PBEsol on HSE06 geometries predicts that a substitutional Y impurity at the Al site in wurtzite aluminum nitride (space group #186) (charge +1, spin 1/2, about Cs symmetry, nucleus: Al with 4 N at 1.85 to 1.96 Å, 1.96 Å from the atom with the most spin) (remark: the isotropic part lacks core polarization) has an isotropic ²⁷Al hyperfine coupling a of -12.8 MHz and an axial ²⁷Al hyperfine coupling b (A∥ = a + 2b) of 0.55 MHz.
DD-PBE0 on HSE06 geometries gives a substitutional Ga impurity at the Al site next to a substitutional C impurity at the O site in corundum (aluminum oxide) (charge -1, spin 1/2, about C1 symmetry, nucleus: Al with 5 O at 1.85 to 2.10 Å and 1 C at 1.98 Å, 1.98 Å from the atom with the most spin) (remark: the isotropic part lacks core polarization) an isotropic ²⁷Al hyperfine coupling a of 45.0 MHz and an axial ²⁷Al hyperfine coupling b (A∥ = a + 2b) of 5.94 MHz.